Simulation summary

Within DFT-PBEsol, the Σ33(118)[1-10] symmetric tilt GB in bcc Ta (remark: not checked against measurements) is found to have a work of separation of 4.61 J/m².
GaSe (3 ML, AbbA BccB CaaC stacking) (stacking listed bottom to top, anions in uppercase) was studied in optB86b-vdW (remark: not checked against measurements), where its spacing between the facing atomic planes of layers 1 and 2 (from the bottom) equals 3.217 Å and its spacing between the facing atomic planes of layers 2 and 3 (from the bottom) equals 3.217 Å.
Within DFT-r2SCAN, an unsupported (110) film with a thickness of 0.67 nm, made of Rh (Fm-3m, No. 225) (slab of 5 atomic layers, ordered O adlayer (9.8 atoms/nm²) on the top surface) (remark: magnetic here, unlike the bulk, perhaps spuriously; functionals differ widely on its moments) is found to have a largest atomic magnetic moment of 0.28 μB, a lowest atomic magnetic moment (negative if opposed to the largest) of 0.02 μB and a net sum of the atomic magnetic moments (per 6-atom cell) of 1.00 μB.
Within transition-state theory on ωB97M-V//r²SCAN+rVV10, the reaction O-H* + Ru(cymene)(chd) → O-Ru(cymene)(chd·H)* (Ru(cymene)(chd) = (1,3-cyclohexadiene)(p-cymene)ruthenium) at a full inhibitor layer of bis(dimethylamino)dimethylsilane (bound by SiMe2(NMe2)2 + H* → SiC4H12N* + C2H7N; 2.1 per nm²) on a-SiO2 with an OH site density of 4.1 sites/nm² (1.45 nm² periodic slab, gas held at 10 Pa) (remark: not checked against measurements; an unconfirmed saddle; one patch of a glass that a learned potential made; the product can fall back, so it assumes a further step that takes 1 s; the slab has a lower form; with estimated vibrations) is found to have a log10 of the net rate per site in s⁻¹, ignoring competing reactions (150 °C) of -19.9, a log10 of the net rate per site in s⁻¹, ignoring competing reactions (250 °C) of -19.2 and a log10 of the net rate per site in s⁻¹, ignoring competing reactions (350 °C) of -18.7.
Within r²SCAN+rVV10, the reaction Si-O + HCl → Si-Cl + H-O of one molecule with one Si-O bond in vitreous Si2N2O (attack on Si bonded to 3 O and 1 N, cleaving one typical 1.6 Å bond to O that bridges 2 Si at 145°) (remark: a learned potential made the glass; other bonds change too; the attacked bond doesn't fully break) is found to have a zero-point correction to the transition-state energy (relative to the free gas and the empty glass) of 0.15 eV and a zero-point correction to the reaction energy (from the free gas and the empty glass) of 0.16 eV.
the gas-phase abstraction Mo(N(CH3)2)4 + OH → Mo(CH3NCH2)(N(CH3)2)3 + H2O was studied in transition-state theory with Eckart tunneling on ωB97M-V//ωB97X-D3(BJ) (remark: not checked against measurements; in ωB97M-V at 300 °C it's limited by collisions, so only an upper bound; spin-contaminated; part of the path wasn't followed, so the barrier may be higher; overstated, as the saddle lies below the reactants), where its log10 of the reaction probability per collision (100 °C, high-pressure limit) equals 0.0, its log10 of the reaction probability per collision (200 °C, high-pressure limit) equals 0.0, its log10 of the reaction probability per collision (300 °C, high-pressure limit) equals 0.0 and its log10 of the reaction probability per collision (400 °C, high-pressure limit) equals 0.0.
ZrB2 (P6/mmm, No. 191) (AlB2 prototype, fully relaxed shear in the (0001)[2-1-10] slip system) was studied in DFT-r2SCAN (remark: past the first instability in r2SCAN), where its volume change (at 24.5% shear strain) equals 6.0 %, its volume change (at 28% shear strain) equals 7.3 %, its volume change (at 31.5% shear strain) equals 8.8 % and its volume change (at 35% shear strain) equals 10.2 %.
Within PBE0-D3(BJ)//ωB97X-D3(BJ), the gas-phase abstraction Ti(N(CH3)2)4 + H → Ti(CH3NCH2)(N(CH3)2)3 + H2 (remark: the same calculation in ωB97M-V missed its lab check on activation energies) is found to have an activation enthalpy at 298 K (from separated reactants, doublet path) of -5.3 kJ/mol.
gas-phase SiFClI fragmenting into SiClI and atomic fluorine was studied in ωB97M-V//ωB97X-D3(BJ) (remark: not checked against measurements), where its bond dissociation energy at 0 K equals 4.55 eV.
A freestanding [111]-oriented nanowire, 0.6 nm in diameter, of Mo (Im-3m, No. 229) (5 atoms/cell) was studied in PBEsol on rescaled r²SCAN geometries (remark: this method missed its lab check on elements' work functions), where its work function equals 4.20 eV.
Within RPBE ΔSCF on r²SCAN+rVV10 geometries, a C atom (in C5H5; bonded to H and 2 C, and to Co of the surface; one of 5 alike) of reacted MgCp2 (split into C5H5Mg (on Co) and C5H5 (on Co)) on adsorbate-free Co(0001) (1.19 nm⁻² coverage) (remark: its lab check passed, but had no case like this; other products may be lower) is found to have a core-level C 1s binding energy (from the Fermi level, calibrated to one measured line) of 284.01 eV.
OsYB2 (Pnma, No. 62) (relaxed using the r2SCAN functional, b the shortest axis and c the longest) was studied in HSE06 + Boltzmann transport with a constant mean free path (remark: the same calculation in r2SCAN missed its lab check; a component's sign depends on the scattering that is assumed), where its ordinary weak-field Hall coefficient at 295 K (negative if electron-like) (field along a) equals -19.8 ×10⁻¹⁰ m³/C, its ordinary weak-field Hall coefficient at 295 K (negative if electron-like) (field along b) equals 20.8 ×10⁻¹⁰ m³/C, its ordinary weak-field Hall coefficient at 295 K (negative if electron-like) (field along c) equals 3.29 ×10⁻¹⁰ m³/C and its ordinary weak-field Hall coefficient at 295 K (negative if electron-like) (averaged over directions) equals 1.44 ×10⁻¹⁰ m³/C.